compound & symmetry & system & method & remark & result \\
\hline
the reaction C2H6* → 2 CH3* on Rh(100) & - & - & harmonic transition-state theory on RPBE//rev-vdW-DF2 & the reactant is unbound in this method, so this means little & log10 of the forward rate constant in s⁻¹ at 200 °C -8.5; log10 of the forward rate constant in s⁻¹ at 300 °C -5.0; log10 of the forward rate constant in s⁻¹ at 400 °C -2.5 \\
hydroxylated (001) surface of anatase TiO$_{2}$ with 4.7 terminal OH groups per nm² & - & C atom (in C9H24N3Ti; bonded to 3 H and C; one of 3 alike) of the adsorbed product of the step O-H* + Ti(NEtMe)4 → O-Ti(NEtMe)3* + HNEtMe, areal coverage of 0.78 per square nanometer & r2SCAN ΔSCF on r2SCAN+rVV10 geometries & not checked against measurements; the real surface's full reconstruction is left out; the product may have lower forms & core-level C 1s binding-energy shift (relative to C bonded to 3 H and C in gaseous Ti(NEtMe)4) -0.19 eV; initial-state part of the C 1s shift (relative to C bonded to 3 H and C in gaseous Ti(NEtMe)4) 0.62 eV; final-state (screening) part of the C 1s shift (relative to C bonded to 3 H and C in gaseous Ti(NEtMe)4) -0.81 eV \\
bare rutile GeO$_{2}$(110) & - & ordered monolayer of the alcohol C10H5F17O (R-OH → RO* + H*, R = 1H,1H,2H,2H-perfluorodecyl, H* on a surface anion), 3.74 molecules/nm², 2 per cell & rev-vdW-DF2 & this kind of calculation missed its lab check; sensitive to the slab's thickness; such changes were mostly too negative; protons moved, so the layer isn't quite the equation's product & WF shift vs. uncoated substrate (flat-band vacuum-level step) -0.79 eV \\
substitutional S–V_Ru pair diffusion along the Σ3 (112)[1$\bar{1}$0] symmetric tilt grain boundary in CsCl-type RuAl & - & - & r²SCAN & not checked against measurements; the defect's lowest form includes an antisite, and might come apart; a path might leave an antisite behind & migration barrier along [1$\bar{1}$0] 2.41 eV; migration barrier along [11$\bar{1}$] 2.70 eV; lowest-direction migration energy relative to bulk 0.24 eV; migration barrier in the easiest direction minus the bulk's, plus the segregation energy -0.43 eV \\
Ni$_{2}$Si (dinickel silicide) & Pnma, No. 62 & random distribution of F on the Ni sublattice, 9% of Ni sites, equivalent to 6.2 per 100 total lattice sites & GGA-PBEsol & many defects may have changed form on relaxing & ρ$_{calc}$ 7.01 g/cc; ΔV/V$_{0}$ vs. the defect-free crystal with equal site count (uncertainty ≥ 0.5 percentage points) 2.5 % \\
wurtzite gallium nitride & - & point defect Pb$_{Ga}$, charge 0, spin 1/2, about C3v symmetry, nucleus: Ga with 4 N at 1.93 to 1.95 Å, 6.78 Å from the atom with the most spin, mean of 6 alike & PBEsol on HSE06 geometries & - & nuclear quadrupole coupling constant (NQCC) of gallium-69 3.64 MHz; net unpaired spin inside the atomic Voronoi polyhedron 0.001 electrons \\
Nb 2-atom cluster on α-cristobalite SiO$_{2}$(101) with 4.9 F per square nanometre & - & unreacted with the surface & r2SCAN+rVV10 & this method missed its lab check; rests on an intact structure that is metastable against reacting with the surface; the flat form isn't level & energy of the non-flat (heaped or upright) geometry referenced to the flat-lying geometry 0.92 eV \\
pristine hexagonal La$_{2}$O$_{3}$(0001) & - & surface O atom (bonded to 4 La; 1.0 Å below the adsorbate-free surface's top heavy atom) beside reacted acetylacetone (enol) (split into C5H7O2 (on La) and H (on O)), areal coverage of 0.83 per square nanometer & PBEsol ΔSCF on r2SCAN+rVV10 geometries & its lab check passed, but had no case like this; other products may be lower; a little less sure, as it converged slowly & binding energy E$_{b}$ of the oxygen 1s level with respect to the vacuum level of the surface without adsorbates (calibrated to one measured line) 533.29 eV \\
Ge(100)-(2×1), with one H on each dimer atom, after adsorbing 1.6 HF per nm² & - & reaction HF(g) → HF(surface, split or whole), 1.28 nm² cell & rev-vdW-DF2//r2SCAN+rVV10 & r2SCAN+rVV10 missed its lab check on metals; a rebuilt layer, which a real surface needn't reach & integral reaction energy at this coverage, averaged from zero coverage -0.43 eV; mean energy of reaction for raising the coverage from 0.8 per nm² to this value -0.57 eV \\
gaseous Co(CH3CH(CH3)O)Cl & - & - & ωB97X-D3(BJ) & - & dipole moment 2.95 D \\
hydroxylated monoclinic HfO2(001), with 7.6 bridging OH per nm², after adding 7.6 HF per nm² & - & one impact of a neutral 50 eV Ar atom, incident along the normal, aimed at a point 0.1 Å from the highest Hf atom, on a line that passes 0.70 Å from F at the top and 1.99 Å from H at the top, slab at 0 K & RPBE on r2SCAN geometries & not checked against measurements; a longer run might end differently; an atom too slow to escape was removed all the same; one trajectory, not a mean & energy of the relaxed post-impact slab and all outgoing species at rest, relative to the initial slab plus the isolated projectile 1.90 eV \\
SiHCl3 adsorbed on amorphous Al2O3 with 7.2 F per nm² & - & coverage 0.90 per nm², intact & r2SCAN+rVV10 & not checked against measurements; one small patch, and a learned potential made the glass; the surface is metastable, as it has a lower form; at best metastable, as a reacted form is lower in r2SCAN+rVV10 & adsorption energy, defined as E(adsorbate/surface) − E(surface) − E(free adsorbate) -0.71 eV \\
a-HfO$_{2}$ on a-In$_{2}$O$_{3}$ & - & O atom (bonded to 1 H at 0.97 Å and 2 In at 2.10 to 2.22 Å; bonded to the added H; 5.8 Å into the amorphous In2O3 from the interface) at an O vacancy with added 2 H (charge +4; 5.2 Å into the amorphous In2O3 from the interface) in a stack & HSE06 ΔSCF & atoms' shifts narrowly missed their lab check; one small model of the interface; includes a wider rearrangement of the stack; an unsure alignment; the passivant doesn't stay bonded at the defect & O 1s core-electron binding energy shift (ΔCEBE), zeroed at the interior average of the amorphous In$_{2}$O$_{3}$ film without the defect 1.89 eV \\
a free-standing (111) film of 6 cation layers cut from monoclinic (P21/c) Hf0.5Zr0.5O2 & - & Hf and Zr in alternate planes, bare, doped with 2 Gd for Hf and 1 O vacancy per 49 Å² cell, dopants in the second cation layer & LDA on r2SCAN+rVV10 geometries & the same calculation in r2SCAN+rVV10 missed its lab check & E$_{seg}$ relative to the slab center (negative favors segregation) -0.594 eV per Gd \\
reaction Mo(N(CH3)2)4(NH2)* + H* → Mo(N(CH3)2)3(NH2)* + HN(CH3)2* on Mo/N-terminated β-Mo2N(001) & - & - & r2SCAN+rVV10//rev-vdW-DF2 & the same calculation in rev-vdW-DF2 missed its lab check; may include the slab's own magnetism & reaction barrier referenced to the separately adsorbed reactants 1.22 eV \\
Si–H cleavage through H$_{3}$PO$_{4}$-assisted water attack on Si(OH)$_{3}$-H in aqueous solution & - & associative pathway, 3 additional explicit waters, etchant concentration 1 mol/L & LC-ωPBE-D3(BJ)/SMD//B3LYP-D4 & this method missed its lab check; in ωB97M-V/SMD it lies below a neighboring minimum, so is no barrier from that side & Gibbs free energy of the first transition state (Si-O bond formation) relative to the separated reactants at 25 °C 60.5 kJ mol⁻¹ \\
exit-channel complex of the gas-phase Zn(CH$_{3}$)$_{2}$ + NH$_{2}$ → Zn(CH$_{2}$)(CH$_{3}$) + NH$_{3}$ abstraction & - & doublet state & PBE0-D3(BJ)//ωB97X-D3(BJ) & not checked against measurements & H$_{rel}$ (298 K, separated reactants as zero) -61.3 kJ mol⁻¹ \\
molybdenite (molybdenum disulfide) & P6$_{3}$/mmc, No. 194 & Ti$_{Mo}$–N$_{S}$ pair, 2H polytype, at the measured lattice, charge -1, atom: Mo with 1 N at 1.98 Å and 5 S at 2.40 to 2.43 Å, 2.0 Å from the defect & PBEsol ΔSCF on r2SCAN geometries & such values missed their lab check, which had only other elements & E$_{B}$(Mo 3d) − E$_{B}$(Mo 3d, perfect crystal) -0.48 eV \\
Pt(111) (clean surface) & - & surface Pt atom (bonded to 9 Pt, and to C of the adsorbate; 0.1 Å above the adsorbate-free surface's top heavy atom; one of 5 alike) beside the adsorbed product of the step Co(C5H5)(CO)* → Co(C5H5)* + CO* (earlier: CoCp(CO)2 dissociates at its bond to CO), areal coverage of 0.94 per square nanometer & RPBE ΔSCF on r2SCAN+rVV10 geometries & its lab check passed, but had no case like this; the program warned about the relaxation's electronic state; the product may have lower forms & E$_{B}$(Pt 4f7/2) (E$_{F}$ = 0, calibrated to one experimental line) 71.17 eV; Pt 4f7/2 core-level shift with respect to the substrate line 0.11 eV \\
Ir(111) (clean) & - & band of the scissor of CH2 bonded to C and Zn (one mode per cell) at the reacting site before the step ZnEt* → Zn* + Et* (earlier: ZnEt2 dissociates at its bond to Et), lateral cell size 1.0 nm² & rev-vdW-DF2 & such values missed their lab check in r2SCAN+rVV10 & harmonic vibrational wavenumber ν̃ 1396 cm⁻¹ \\
RuTi & Pm-3m & Ca on Ti's site & optB86b-vdW on r2SCAN geometries & not checked against measurements; may not be converged with the cell's size & dissolution energy of Ca with elemental bulk Ca and Ti as reference states 2.57 eV \\
monoclinic HfO$_{2}$(001)/amorphous SiO$_{2}$ stack & - & O atom (bonded to 4 Hf at 2.08 to 2.29 Å; 2.5 Å from the defect's centre; 2.5 Å into the monoclinic HfO2 from the interface) at an O vacancy (charge 0; 3.4 Å into the monoclinic HfO2 from the interface) in a stack & PBEsol ΔSCF on HSE06 geometries & atoms' shifts narrowly missed their lab check; one small model of the interface & E$_{B}$(O 1s) − mean E$_{B}$(O 1s, interior of defect-free monoclinic HfO$_{2}$) 0.55 eV; O 1s binding energy shift due to initial-state effects, taking as reference the mean line inside the defect-free monoclinic HfO$_{2}$ layer 0.53 eV; final-state contribution to the O 1s core-level shift relative to the average line inside defect-free monoclinic HfO$_{2}$ 0.02 eV \\
rutile tin dioxide & P4$_{2}$/mnm, No. 136 & point defect Al$_{Sn}$, charge 0, 1 unpaired e⁻, defect conc. 1E20/cm³ & PBEsol (partly with r2SCAN force constants) + T-matrix and Boltzmann transport & the same calculation in r2SCAN missed its lab check; leaves out scattering by the defect's spin or reorientation; sensitive to a small gap between the defect's levels & average phonon-defect relaxation rate 1/τ at 1.5 THz, force-constant change only 2.5 ns⁻¹; average phonon-defect relaxation rate 1/τ at 2 THz, force-constant change only 8.2 ns⁻¹; average phonon-defect relaxation rate 1/τ at 3 THz, force-constant change only 73 ns⁻¹; average phonon-defect relaxation rate 1/τ at 4 THz, force-constant change only 77 ns⁻¹; average phonon-defect relaxation rate 1/τ at 6 THz, force-constant change only 100 ns⁻¹; average phonon-defect relaxation rate 1/τ at 8 THz, force-constant change only 150 ns⁻¹ \\
In-Ga-Zn oxide (amorphous, 2:3:1 metal atomic ratio) & - & O atom (neighbours Zn at 2.01 Å (which has 3 O), In at 2.12 Å (5 O), In at 2.15 Å (6 O), In at 2.30 Å (6 O); 2.71 Å from the defect) at an O vacancy (charge 0; the missing O was bonded to 2 In, 1 Ga and 1 Zn; nearest metals Zn at 1.6 Å, Ga at 1.7 Å, In at 2.4 Å, In at 2.6 Å and In at 3.5 Å), spectrum broadened by 1 eV, photon energies calibrated using the experimental ZnO peak & LAK with a full core hole on r2SCAN geometries & such values missed their lab check; a learned potential made the glass & O K-edge absorption onset at a cross section of 0.25 Mb 531.57 eV; intensity-weighted mean energy of the O K-edge absorption (528–548 eV) 538.23 eV; 1st peak energy in O K-XANES (of 2 peaks) 533.5 eV; position of the 2nd of 2 oxygen K-edge absorption peaks 539.0 eV \\
pre-reaction complex of the gas-phase ligand exchange ReF$_{6}$ + AlI$_{3}$ → ReF$_{5}$I + AlFI$_{2}$ & - & doublet state & r2SCAN-D4//ωB97X-D3(BJ) & not checked against measurements; strong spin-orbit coupling is left out & H$_{rel}$ (298 K, separated reactants as zero) -51.3 kJ mol⁻¹ \\
reaction Ru(CH3)Cp(CO)2* → Ru(CH3)Cp(CO)* + CO* on Ru(0001) precovered with 7.5 CO per nm² & - & simulation cell of 1.59 nm² in the surface plane & harmonic transition-state theory on rev-vdW-DF2 & this method missed its lab check on clean surfaces' barriers; may be too fast, as any rise to the separated fragments isn't counted & log10 of the forward rate constant in s⁻¹ at 200 °C 9.0; log10 of the forward rate constant in s⁻¹ at 300 °C 9.8; log10 of the forward rate constant in s⁻¹ at 400 °C 10.2; base-10 logarithm of the reaction probability per incident gas molecule at 300 °C, if not blocked by the layer 0.0 \\
AlH(CH$_{3}$)$_{2}$I* → Al(CH$_{3}$)$_{2}$I* + H* on Al/Cu-terminated η2-CuAl(001) (axes b < c < a) & - & - & harmonic transition-state theory on optB88-vdW//rev-vdW-DF2 & the same calculation in rev-vdW-DF2 missed its lab check on barriers; the barrier may be too low, as DFT didn't follow the whole path & log10 of the forward rate constant in s⁻¹ at 200 °C 2.1; log10 of the forward rate constant in s⁻¹ at 300 °C 3.8; log10 of the forward rate constant in s⁻¹ at 400 °C 5.1; log10 of the reverse rate constant in s⁻¹ at 300 °C, per site at unit coverages 4.7 \\
Si dangling bond (backed by two Si and one O) with added O near the interface of HfSiO4 on Si(001) & - & 0.6 Å from the bottom HfSiO$_{4}$/Si(001) interface (interface 2), on the Si side & HSE & one site in one model; the passivant also bonds to other atoms & net spin magnetic moment in charge state -1 0.00 μB; closest-neighbor bond length of the O atom, to Si, charge state -1 1.637 angstrom; IAO charge of the O atom, charge state -1 -0.89 e \\
gaseous NbF5(AsH3) & - & name: (arsine)pentafluoroniobium & G0W0@ωB97X-D3(BJ)//ωB97X-D3(BJ) & not checked against measurements & E$_{B}$ of occupied level 7 (numbered from the HOMO, degenerate levels grouped) 16.3 eV; E$_{B}$ of occupied level 8 (numbered from the HOMO, degenerate levels grouped) 16.8 eV; E$_{B}$ of occupied level 9 (numbered from the HOMO, degenerate levels grouped) 17.4 eV; E$_{B}$ of occupied level 10 (numbered from the HOMO, degenerate levels grouped) 22.3 eV; E$_{B}$ of occupied level 11 (numbered from the HOMO, degenerate levels grouped) 35.4 eV; E$_{B}$ of occupied level 12 (numbered from the HOMO, degenerate levels grouped) 36.4 eV \\
gas-phase dissociative electron attachment e⁻ + TiH(iPr)3 → TiH(iPr)2 + iPr⁻ & - & - & B2GP-PLYP-D3(BJ)//ωB97X-D3(BJ) & not checked against measurements & minimum energy thermochemically required for the reaction at 0 K 2.86 eV \\
first intermediate in the aqueous cleavage of the Al-N bond of Al(OH)2(H2O)-NHAl(OH)2(H2O) (a cluster model of AlN) by two HF & - & 3 further explicit waters, etchant at 1 mol/L, its parts already together, a path on which the metal first binds the new group; at this point: with the bond whole and a new group other than water on the metal & ωB97M-V/SMD//B3LYP-D4 & - & Al–F Wiberg index for the newly created bond 0.49 \\
In-Ga-Zn oxide (amorphous, 3:1:1 metal atomic ratio) & - & O atom (neighbours Zn at 2.01 Å (which has 5 O), Zn at 2.07 Å (4 O), In at 2.11 Å (5 O), Zn at 2.13 Å (5 O)), quenched, defect-free, sample ID 8, 1 eV broadening applied, energy calibrant: measured ZnO peak & r2SCAN with half a core hole & such values missed their lab check; a learned potential made the glass & O K-edge absorption onset at a cross section of 0.25 Mb 531.57 eV; intensity-weighted mean energy of the O K-edge absorption (528–548 eV) 538.74 eV; 1st peak energy in O K-XANES (of 4 peaks) 534.5 eV; position of the 2nd of 4 oxygen K-edge absorption peaks 538.5 eV; oxygen K-edge NEXAFS peak position (3rd peak out of 4) 543.8 eV; oxygen K-edge absorption peak energy (4th of 4 peaks) 546.2 eV \\